TiNb in I4/mmm, (110) face, slab thickness = 4.9 Å by r2SCAN+SOC → workfunction 3.45 eV
YAu4Zn3 in R-3m, (10-10) face, slab thickness = 6.4 Å by N12 → workfunction 3.83 eV
RhInBi in F-43m, (110) face, slab thickness = 11.4 Å by DFT-LDA → workfunction 4.36 eV
Nb2Co2GaSb in I-42d, (110) face, slab thickness = 4.1 Å by DFT-LDA → workfunction 4.20 eV
IrSnSe4 in C2/m, isolated sheet, thickness of 2 layers by r2SCAN+D3(BJ) → workfunction 5.95 eV
Y3NiZn2Al3 in P-62m, (10-10) surface, 6.0 Å film by BLYP → workfunction 2.06 eV
ZrTiNi2Ge2 in R3m, (11-20) surface, 6.0 Å film by HSE (remark: doubtful) → workfunction 4.01 eV
VWGeSi3 in P4mm, (110) surface, 6.8 Å film by r2SCAN+SOC → workfunction 4.27 eV
Ti4TaMn in C2/m, (010) face, slab thickness = 4.4 Å by r²SCAN → workfunction 4.20 eV
Pd7In3 in C2/m, (010) face, slab thickness = 8.2 Å by r²SCAN → workfunction 4.49 eV
Sc2Ge in P4/nmm, (001) surface, 14.8 Å film by r2SCAN+rVV10 → workfunction 3.14 eV
Y4ZnGa3 in Imm2, (100) surface, 6.0 Å film by BEEF-vdW → workfunction 3.35 eV
Ni4Si in I4/m, (110) face, slab thickness = 15.3 Å by HSE → workfunction 4.32 eV
ordered Zr0.2Ti0.8 in I4/m, (100) face, slab thickness = 13.1 Å by GGA-PBEsol → workfunction 3.63 eV
Ni5Al3 in Pbam, (100) face, slab thickness = 12.4 Å by GGA-PBEsol → workfunction 4.49 eV
HfSb2 in Pnnm, (010) face, slab thickness = 11.2 Å by r2SCAN+SOC → workfunction 4.92 eV
TaIr in Pmma, (100) face, slab thickness = 20.6 Å by HSE → workfunction 4.47 eV
Bi2S2Se, I_{Se} center in a sheet, 1 of 7 replaced by rMS-RPBEl → workfunction 4.59 eV
IrRhZnAl in F-43m, (110) face, slab thickness = 10.5 Å by HSE → workfunction 4.76 eV
MgLaPd2Al in P4/nmm, (100) surface, 12.8 Å film by HSE → workfunction 3.46 eV
FePt4Pd4 in I4/mmm, (110) face, slab thickness = 5.8 Å by r²SCAN → workfunction 5.09 eV
HfZr2NbN4 in R-3m, (11-20) surface, 4.8 Å film by optB88-vdW → workfunction 3.67 eV
AuAl in I4/mcm, (110) face, slab thickness = 12.3 Å by r2SCAN+SOC → workfunction 4.37 eV
V2Pd5 in C2/c, (100) surface, 12.1 Å film by HSE (remark: doubtful) → workfunction 4.18 eV
Pd5Ge in C2/m, (110) surface, 13.3 Å film by SOGGA → workfunction 5.04 eV
CoPdAs6 in C2/m, (100) face, slab thickness = 8.4 Å by DFT-LDA → workfunction 4.86 eV
BaIr4Si4 in I4/m, (001) face, slab thickness = 8.2 Å by vdW-DF3-opt2 → workfunction 4.56 eV
ordered Hf0.5Zr0.5SSe, F_{S} center (next to 2 Hf and 1 Zr) in a sheet, 1 of 12 replaced by HSE (remark: doubtful) → workfunction 4.95 eV
Au6In3Sb2 in P21/c, (001) face, slab thickness = 4.9 Å by r²SCAN (remark: doubtful: the cells may differ in a second way, such as a distortion that only some of them made, so their differences needn't come from the stated change) → workfunction 4.44 eV
La2Sb in I4/mmm, (100) surface, 4.6 Å film by r²SCAN → workfunction 2.73 eV
TaAlB in Cmcm, (001) surface, 4.6 Å film by v2-sregTM → workfunction 4.20 eV
MgAuZn2 in I-4m2, (100) face, slab thickness = 12.2 Å by TM → workfunction 4.18 eV